Sr3Fe2VO9 in P-3m1 was studied in r²SCAN+U (remark: has imaginary modes), where its most imaginary phonon frequency equals -72 cm-1.
Within r²SCAN, BBaS4Y in P2_1/m (remark: has imaginary modes) is found to have a most imaginary phonon frequency of -80 cm-1, a highest phonon frequency of 661 cm-1 and a highest longitudinal phonon frequency at gamma of 661 cm-1.
Within r²SCAN, BaAg2O3 in Pmmn (remark: has imaginary modes) is found to have a most imaginary phonon frequency of -227 cm-1.
BaSn3S4 in Cmcm was studied in r²SCAN+rVV10 (remark: has imaginary modes), where its most imaginary phonon frequency equals -112 cm-1.
Al6Ca4O16W in I-4 was studied in r²SCAN (remark: has imaginary modes), where its most imaginary phonon frequency equals -30 cm-1, its highest phonon frequency equals 976 cm-1 and its highest longitudinal phonon frequency at gamma equals 976 cm-1.
CoO4SrY in Aem2 was studied in r²SCAN+U (remark: has imaginary modes), where its most imaginary phonon frequency equals -29 cm-1, its highest phonon frequency equals 800 cm-1 and its highest longitudinal phonon frequency at gamma equals 795 cm-1.
Ba2Ag5BiS6 in C2/m was studied in r²SCAN (remark: has imaginary modes), where its most imaginary phonon frequency equals -24 cm-1, its highest phonon frequency equals 330 cm-1 and its highest longitudinal phonon frequency at gamma equals 330 cm-1.
BaNbS4 in C2/c was studied in r²SCAN+rVV10 (remark: has imaginary modes), where its most imaginary phonon frequency equals -101 cm-1.
K2Au2P2Se6 in C2/m was studied in r²SCAN+rVV10 (remark: has imaginary modes), where its most imaginary phonon frequency equals -9 cm-1 and its highest phonon frequency equals 511 cm-1.
CuO9P3 in Cc was studied in r²SCAN (remark: has imaginary modes), where its most imaginary phonon frequency equals -36 cm-1.
(NH4)2NaFeF6 in Fm-3m was studied in r²SCAN+U (remark: has imaginary modes), where its most imaginary phonon frequency equals -331 cm-1, its highest phonon frequency equals 3525 cm-1 and its highest longitudinal phonon frequency at gamma equals 3525 cm-1.
Ge2Sb2Se5 in P-3m1 was studied in r²SCAN+rVV10 (remark: has imaginary modes), where its most imaginary phonon frequency equals -60 cm-1 and its highest phonon frequency equals 210 cm-1.
tripotassium phosphide in P6_3/mmc was studied in r²SCAN+rVV10 (remark: has imaginary modes), where its most imaginary phonon frequency equals -21 cm-1, its highest phonon frequency equals 210 cm-1 and its highest longitudinal phonon frequency at gamma equals 210 cm-1.
Within r²SCAN, Fe2P-type GePt2 in P-62m (remark: has imaginary modes) is found to have a most imaginary phonon frequency of -24 cm-1 and a highest phonon frequency of 262 cm-1.
Ca3F2O12Ta4 in R-3m was studied in r²SCAN (remark: has imaginary modes), where its most imaginary phonon frequency equals -16 cm-1 and its highest phonon frequency equals 918 cm-1.
Within r²SCAN, Ba2BiO6Ta in C2/m (remark: has imaginary modes) is found to have a most imaginary phonon frequency of -24 cm-1 and a highest phonon frequency of 785 cm-1.